With MACE-MPA-0 (machine-learned potential), we obtain for Mo4AgGeC2 in P-6m2 a lowest optical phonon at the zone centre (negative if imaginary) of 56.40 cm⁻¹.